Simulation summary

* α-cristobalite SiO2(101) with 4.9 Cl per nm², reaction MoOCl4 → MoOCl3* + Cl* (opening one of the surface's Si-O bonds), 1.63 nm² cell: r2SCAN+rVV10 dTS(Mo–O) of the bond formed in the reaction 2.81 Å, dTS(Cl–Si) of the bond formed in the reaction 2.18 Å, dTS(Mo–Cl) of the bond cleaved in the reaction 3.76 Å, dTS(O–Si) of the bond cleaved in the reaction 1.81 Å, lower limit on the imaginary-mode wavenumber at the TS 70 cm⁻¹
* hydroxylated hexagonal La2O3(0001) slab with a surface OH concentration of 10.0 nm⁻², reaction MoCl5 → MoCl4* + Cl*, 1.20 nm² of surface per supercell: r2SCAN+rVV10 (remark: other bonds change too; the slab has a lower form; the surface has many forms, and lower ones may exist) dTS(Mo–O) of the bond formed in the reaction 1.72 Å, dTS(Cl–La) of the bond formed in the reaction 3.05 Å, dTS(Mo–Cl) of the bond cleaved in the reaction 3.28 Å, lower limit on the imaginary-mode wavenumber at the TS 76 cm⁻¹, zero-point vibrational energy (ZPVE) correction to the transition-state energy vs separated reactants 0.07 eV
* amine-functionalized monoclinic HfO2(001) bearing 3.8 bridging NH2 and 3.8 bridging OH groups per square nanometer, reaction Mo(CO)6 → Mo(CO)5* + CO, 1.06 nm² of surface per supercell: r2SCAN+rVV10 (remark: the slab has a lower form) dTS(Mo–O) of the bond formed in the reaction 3.13 Å, dTS(Mo–C) of the bond cleaved in the reaction 2.89 Å, lower limit on the imaginary-mode wavenumber at the TS 127 cm⁻¹, zero-point vibrational energy (ZPVE) correction to the transition-state energy vs separated reactants -0.02 eV
* Cu(100) bearing 0.5 ML of fourfold-hollow Cl in a centred (2×2) arrangement, reaction MoO2Cl2 → MoOCl2* + O*, 1.01 nm² of surface per supercell: r2SCAN+rVV10 dTS(Mo–O) of the bond cleaved in the reaction 3.02 Å, lower limit on the imaginary-mode wavenumber at the TS 44 cm⁻¹
* amorphous WO3 with 4.1 OH/nm² (model of the native oxide on W), reaction Mo(MeCp)(CO)2(NO) → Mo(MeCp)(CO)(NO)* + CO (Mo(MeCp)(CO)2(NO) = dicarbonyl(methylcyclopentadienyl)(nitrosyl)molybdenum), 1.46 nm² of surface per supercell: r2SCAN+rVV10 (remark: one patch of a glass that a learned potential made) dTS(Mo–O) of the bond formed in the reaction 2.17 Å, dTS(Mo–C) of the bond cleaved in the reaction 2.51 Å, lower limit on the imaginary-mode wavenumber at the TS 80 cm⁻¹